First-principles data

- SiP₂O₇ (silicon pyrophosphate) (space group P6₃/m), Nb replacing Si: r2SCAN with HSE06 band edges (remark: further charges may be stable) zero-phonon line (ZPL) for hole capture at q = 0 4.11 eV
- SnMnCu₂Te₂Se₂ (space group C2): r2SCAN+rVV10 root mean square displacement (RMSD) of Se along the crystallographic a axis at 298 K 0.111 angstrom, root mean square displacement (RMSD) of Se along the crystallographic b axis at 298 K 0.115 angstrom, u_rms,∥c(Se, 298 K) 0.115 angstrom
- amorphous As₁₃Sb₁₀Te₇₇: r2SCAN with HSE06's shift calculated optical band gap (Tauc) 0.654 eV
- AuPd₁₄Nb (space group P4/mmm): r2SCAN meta-GGA magnitude of C_Q(Au) 43.1 MHz, highest ν_NQR(Au) 21.6 MHz
- In3AlSb4 (space group I-42m), Mn on In's site, site 4d at 0 0.5 0.25, in the growth that favours it most: r2SCAN+rVV10 with HSE06 band edges (remark: further charges may be stable) defect formation energy of the 0 charge state for E_F at the valence band edge 0.98 eV, defect formation energy of the -1 charge state for E_F at the valence band edge 1.11 eV
- AuAgLa₆ (space group I4/mmm), 197Au nuclear gamma resonance (NGR) spectrum: r2SCAN meta-GGA quadrupole splitting ΔE_Q of Au -1.09 mm/s, main component V_zz of the EFG tensor at Au -10.2 ×10²¹ V/m², gold electric field gradient (EFG) asymmetry parameter 0.00
- AuCo₂Y₃ (space group P4/mmm), 197Au nuclear gamma resonance (NGR) spectrum: r2SCAN meta-GGA quadrupole splitting ΔE_Q of Au -2.17 mm/s, main component V_zz of the EFG tensor at Au -20.4 ×10²¹ V/m², gold electric field gradient (EFG) asymmetry parameter 0.00
- Ir₂RhHf₄ (space group R-3m): r2SCAN meta-GGA main component V_zz of the EFG tensor at Ir 3.32 ×10²¹ V/m², iridium electric field gradient (EFG) asymmetry parameter 0.00, magnitude of C_Q(Ir) 65.4 MHz, highest ν_NQR(Ir) 32.7 MHz